Crystal; Symmetry; Case; Theory; Mean nearest-neighbour distance [Å]; ⟨d⟩ from the Ag site to its 12 NNs [Å]
Ag3In intermetallic; Pm-3m; fixed Mg3In cell; PBE; 3.183; 3.183